Computed values

gaseous BBr2, name: boron dibromide | ωB97M-V without VV10//ωB97X-D3(BJ) | dipole moment: 0.39 D
V_O + 2 H near the a-Al₂O₃/a-InGaZn₄O₇ interface, 2.2 Å from interface 1 on the amorphous InGaZn₄O₇ side | HISS (remark: one site in one model; a metastable level in HSE06; the same calculation in HSE06 missed its lab check) | defect level (+1/0) above EV of a-InGaZn₄O₇: 1.11 eV
an O vacancy near the interface of SiO2 on 4H-SiC(1-100), 4.6 Å into the amorphous SiO2 from interface 2, at a site bonded to 2 Si | HSE06 hybrid DFT (remark: one site in one model; not converged with the cell's size; this method missed its lab check; includes rebonding) | configuration-coordinate difference ΔQ between the +2 and +1 charge states: 8.4 amu^½ Å
gaseous ZnCl, name: zinc monochloride | binary-encounter-Bethe (BEB) theory on Hartree-Fock orbitals with an ωB97M-V threshold (remark: not checked against measurements) | maximum of the total ionization cross section σ_ion(E) for electron collisions: 6.39 Å² | electron energy at which the ionization cross section peaks: 68 eV
bare non-crystalline InGaZnO₄, N atom (bonded to 2 C and Si, and to Zn of the surface) of intact adsorbed SiMe3(NMe2), coverage = 0.86/nm2 | r2SCAN on r2SCAN+rVV10 geometries (remark: one small patch, and a learned potential made the glass) | net Bader charge of the nitrogen atom in the ground state: -1.46 e | Bader charge on N in the core-hole state, including the charge of the hole: -1.30 e | extra electrons in the adsorbate's Bader volumes with the core hole relative to the ground state (overestimate of charge transfer): 0.21
SiOC(CF₃)(CHC(CF₃)(O)) on Rh(111) | rev-vdW-DF2 (remark: this method missed its lab check) | formation energy with respect to gaseous H₂O, CH₄, SiH₄, HF and H₂: 6.50 eV
InP [F-43m], 30° Shockley partial, Burgers vector 1/6⟨112⟩, line along ⟨110⟩, glide plane (111), core structure: glide set, unreconstructed, dipole array with cores 20 Å apart | HSE06 on r2SCAN geometries (remark: the same calculation in r2SCAN missed its lab check; the cell has little or no gap, so it may not be converged; the structures' cores lie at unlike spacings) | mean dislocation core energy difference from the lowest r2SCAN structure, averaged over In and P cores: 0.076 eV/Å
the gas-phase silylation Ta(N(CH3)2)5 + SiH4 → Ta(N(CH3)2)4(SiH3) + HN(CH3)2 | transition-state theory with Eckart tunneling on PW6B95-D3(BJ)//ωB97X-D3(BJ) (remark: not checked against measurements) | log₁₀ of the second-order rate constant (cm³ molecule⁻¹ s⁻¹) in the infinite-pressure limit at 100 °C: -29.8 | log₁₀ of the second-order rate constant (cm³ molecule⁻¹ s⁻¹) in the infinite-pressure limit at 200 °C: -26.4 | log₁₀ of the second-order rate constant (cm³ molecule⁻¹ s⁻¹) in the infinite-pressure limit at 300 °C: -24.2 | log₁₀ of the second-order rate constant (cm³ molecule⁻¹ s⁻¹) in the infinite-pressure limit at 400 °C: -22.6
the aqueous cleavage of the Si-C bond of Si(OH)3-CH3 (a cluster model of a low-k organosilicate) by water (helped by NH3), 3 further explicit waters, etchant at 1 mol/L, associative path | PBE0-D3(BJ)/SMD//B3LYP-D4 (remark: this method missed its lab check) | ΔG‡ at 25 °C (maximum rise in G from the reactants or any prior minimum): 158.2 kJ mol⁻¹ | log10 of the Eyring rate constant per bond (s⁻¹) at 25 °C and 1 M etchant: -14.9
corundum (alumina), Hᵢ-F_O associate, charge +1, spin 1/2, about C1 symmetry, nucleus: Al with 5 O at 1.86 to 1.95 Å, 1 H at 1.93 Å and 1 F at 2.03 Å, 1.93 Å from the atom with the most spin | HSE06 hybrid DFT (remark: this charge is never the stable one; the isotropic part lacks core polarization) | smallest-magnitude principal value of the ²⁷Al hyperfine tensor: -12.8 MHz | ²⁷Al principal hyperfine constant Aii (middle in magnitude): -24.1 MHz | largest-magnitude principal value of the ²⁷Al hyperfine tensor: -24.8 MHz
hydrogen interstitial defect in a-In-Ga-O, In/Ga = 1/5, sample #5, 180 atoms | HSE06 (relaxed in HSE06) (remark: a learned potential made the glass; not checked against measurements; the RPA puts such levels lower in energy) | Ec − E(+1/-1) between the ground-state sites of the two charge states (q = -1: hydride only): -0.40 eV | (+1/-1) charge transition level below the conduction band minimum, between the most stable site of each charge state: -0.37 eV
RuCp2 adsorbed on amorphous SiO2 with 4.1 Si-CH3 per nm², not dissociated, surface concentration 0.69E14 cm-2 | r2SCAN+rVV10 (remark: not checked against measurements; one small patch, and a learned potential made the glass) | electronic adsorption energy ΔE_ads, exothermic negative: -0.52 eV
copper dialuminide (CuAl₂) [I4/mcm, #140], unsupported (100) film with a thickness of 2.9 nm, made, 29-atomic-layer slab with two Al-terminated surfaces, each cleaved 1.09 Å above the underlying Al layer | r2SCAN meta-GGA | electronic density of states at the Fermi energy, N(EF): 0.349 states/(eV atom)
polar orthorhombic ZrO₂ (space group 29) with a cation-site Si fraction of 6.25%, Zr₃₀Si₂O₆₄ SQS (one configuration), (001) film, in-plane strain -3% biaxial, single domain, long axis labelled 1, polarization axis labelled 3 with its sense taken from the fluorite parent | r2SCAN meta-GGA (remark: not checked against measurements; functionals disagree widely) | out-of-plane d33,f of a substrate-clamped film: 0.96 pm/V
gaseous tBuBr, name: tert-butyl bromide | CCSD(T)//ωB97X-D3(BJ) (remark: not checked against measurements) | adiabatic ionization energy (cation is a weakly bound complex of fragments): 9.63 eV | AEA (anion consists of loosely bound fragments): 0.58 eV | negative-ion vertical detachment energy (ion made up of loosely held fragments): 3.27 eV
Y-for-Ti substitution in amorphous TiN, sample mean, one value per site | r2SCAN meta-GGA (remark: a learned potential made the glass) | Bader effective charge of Y, positive for electron loss: 1.84 e | volume of the Bader basin of Y: 12.9 Å3 | local magnetic moment of Y: 0.0 Bohr magnetons | dNN of Y: 2.22 Å
cubic boron nitride, Bᵢ center, lowest formation energy configuration for each q | HSE06 hybrid DFT (remark: not checked against measurements) | ε(+1/0) − E_VBM at ΔV/V = -1.5% (hydrostatic): 3.845 eV | ε(+1/0) − E_VBM at ΔV/V = +1.5% (hydrostatic): 3.742 eV | thermodynamic transition level +1/0 above the valence band edge for -2% biaxial strain on (001), in the most stable defect orientation: 3.898 eV | thermodynamic transition level +1/0 above the valence band edge for +2% biaxial strain on (001), in the most stable defect orientation: 3.569 eV | thermodynamic transition level (+1/0) relative to the valence band maximum, uniaxial stress along [110] giving -1% strain, energetically preferred orientation: 3.750 eV | thermodynamic transition level (+1/0) relative to the valence band maximum, uniaxial stress along [110] giving +1% strain, energetically preferred orientation: 3.748 eV
initially bare Cu(100), after adsorbing 3.9 N per nm², 1.01 nm² cell | r2SCAN+rVV10 (remark: from a provisional projection) | pre-modification mean ICOHP of the Cu-Cu back bonds that survive, at surface Cu that becomes bonded to 1 added N: -0.86 eV | ⟨ICOHP⟩ of intact Cu–Cu backbonds, after modification, surface Cu with 1 added N: -0.73 eV
gaseous zirconium tetrafluoride (ZrF4), Zr atom (bonded to 4 F), one molecule in free space | PBEsol ΔSCF on r2SCAN+rVV10 geometries (remark: its lab check passed, but lacked some of these elements; its calibration, in a metal, may not carry over; less sure for a transition metal in a compound) | Zr 3d5/2 core ionization energy (vacuum-level reference, calibrated using one measured peak): 190.30 eV
elementary step CH₃CHCHC* → CH₂CHCHC* + H* on the Al-terminated (110) surface of γ-TiAl | r2SCAN+rVV10//rev-vdW-DF2 (remark: not checked against measurements; the slab's lower magnetic state isn't used) | reaction energy at infinite separation of the adsorbed species: -0.18 eV
Sc + Sb system (two neutral atoms in free space), zero of energy at infinitely separated atoms, lowest electronic state obtained | scalar-relativistic CCSD(T) (remark: not checked against measurements) | interaction energy at a separation of 1.2 Å: 78.90 eV | interaction energy at a separation of 1.3 Å: 53.38 eV | interaction energy at a separation of 1.4 Å: 36.01 eV | interaction energy at a separation of 1.5 Å: 24.16 eV | interaction energy at a separation of 1.6 Å: 16.10 eV | interaction energy at a separation of 1.8 Å: 6.608 eV
Si(111), with one Cl on each top Si atom, etch step H(g) → H (on the site's own Si), with the surface's Si-Si (the named bond) parted (the first reaction of H• near the Si-Si back bond of (*Si)2SiCl2; once the site has reacted with 1 Cl2), 1.15 nm² cell | HSE06-D3(BJ)//r2SCAN+rVV10 with a CCSD(T) cluster correction (remark: not checked against measurements; an adsorbed atom starts beneath the surface; includes the strain of a crowded layer) | E_ads before reaction (negative = bound): -0.01 eV
bare (011̄2) face of alpha-phase Fe₂O₃, reaction Fe* + TiCl4(g) → [1 Ti in Fe's place, with 1 Cl adsorbed]* + FeCl3(g) at a top Fe atom (originally bonded to 5 O), surface unit cell of 1.35 nm² | ωB97M-V//r2SCAN+rVV10 (remark: not checked against measurements) | reaction energy for the conversion step: -1.12 eV
Sb-doped wurtzite AlN with Sb on 4.17% of cation sites, fully relaxed Al₄₆Sb₂N₄₈ supercell, one special quasi-random structure | DFT (PBEsol) (remark: the same calculation in r2SCAN+rVV10 missed its lab check) | ε∞,⊥: 4.96 | extraordinary component of the high-frequency dielectric tensor, E ∥ c: 5.21
m-ZrO₂(1̄11) hydroxylated with 4.5 bridging OH nm⁻², reaction O-H* + MoCp2H2 → O-MoH2(C5H5)* + CpH (MoCp2H2 = bis(cyclopentadienyl)dihydridomolybdenum), 1.33 nm² surface unit cell | optB88-vdW//r2SCAN+rVV10 (remark: r2SCAN+rVV10 missed its lab check on barriers; includes a rearrangement of the surface) | transition-state energy relative to the adsorbed state: 1.51 eV
gas-phase reaction GeH3Et → GeH2Et + H | CCSD(T)//PBE0-D3(BJ) | BDE_298: 357.6 kJ mol⁻¹
the gas-phase ion-pair formation e⁻ + NiCl(OH) → NiCl⁺ + OH⁻ + e⁻ | ωB97M-V//ωB97X-D3(BJ) (remark: not checked against measurements) | thermochemical onset at 0 K: 11.15 eV
Mo(CO)₅ adsorbate on a tetragonal MoSi₂(112) slab with Si termination and a pre-existing Cl adlayer of 2.4 atoms nm⁻², 1.65 nm² surface supercell | optB88-vdW//rev-vdW-DF2 (remark: the same calculation in rev-vdW-DF2 missed its lab check on clean surfaces) | formation energy relative to Mo(s), CH₄(g), H₂O(g) and H₂(g): 7.82 eV | change in adsorption energy relative to the clean surface (positive = weaker binding): 0.07 eV
monoclinic HfO2 [P21/c], interstitial H next to interstitial N, charge 0, atom: N with 1 H at 1.02 Å, 1 O at 1.49 Å and 4 Hf at 2.20 to 2.94 Å, part of the defect | r2SCAN meta-GGA | net Bader charge on N in the ground state: -0.87 e
fluorine interstitial defect in a-Ga-Zn-O, Ga/Zn = 2/1, fluoride site at q = -1, F–Ga bond lengths 1.98 and 2.04 Å, Fermi level at the CBM, referenced to ½F₂ | DD-PBE0 (remark: a learned potential made the glass; not checked against measurements; one site in one model) | formation energy of the defect in the -1 charge state: -3.90 eV
cleavage of the Si–O bond by H₃PO₄ in water for the Si(OH)₂F-OSi(OH)₃ cluster model of SiO₂, with 3 extra explicit water molecules and 1 M etchant, via an associative route | ωB97M-V/SMD//B3LYP-D4 (remark: this method missed its lab check) | free energy of the pre-reaction complex with respect to the isolated reactants at 25 °C: 16.7 kJ mol⁻¹ | ΔG of TS1 for Si-O bond formation at 25 °C with respect to the separate reactants: 33.8 kJ mol⁻¹ | G_rel of the 1st intermediate (adduct, T = 25 °C, referenced to separated reactants): 30.3 kJ mol⁻¹ | Gibbs free energy of the second transition state (H transfer) relative to the separated reactants at 25 °C: 51.5 kJ mol⁻¹ | G(INT2, adduct) − G(separated reactants) at 25 °C: 47.2 kJ mol⁻¹ | Gibbs free energy of TS3 (Si-O bond cleavage) relative to the separated reactants at 25 °C: 51.1 kJ mol⁻¹
the gas-phase dissociative ionization e⁻ + SiF3O → SiF3 + O⁺ + 2 e⁻ | PBE0-D3(BJ)//ωB97X-D3(BJ) (remark: not checked against measurements) | thermochemical onset at 0 K: 18.63 eV